compound & symmetry & system & functional & remark & E$_{f}$ [eV] \\
\hline
HfNi4Au & F-43m & neutral Au-on-Ni antisite, 24-atom cell, from the pure elements & HSE06 hybrid DFT & doubtful: it includes the strain energy of another functional's geometry & 0.6 \\
Fe2RhAu & P4/mmm & neutral Au vacancy, 32-atom cell, from the pure elements & PET-OMat-S (machine-learned potential) & - & 2.0 \\
indium gallium aluminum nitride (InGa$_{3}$Al$_{2}$N$_{6}$) & P2, No. 3 & neutral N vacancy (next to 1 Al, 2 Ga and 1 In), 24-atom supercell, referenced to the pure elements & SevenNet-0 (machine-learned potential) & - & 3.5 \\
ordered Li$_{2}$S$_{0.5}$Se$_{0.5}$ & P4/mmm, No. 123 & neutral interstitial Se, 48-atom supercell, referenced to the pure elements & rSCAN & doubtful: it includes the strain energy of another functional's geometry & 1.9 \\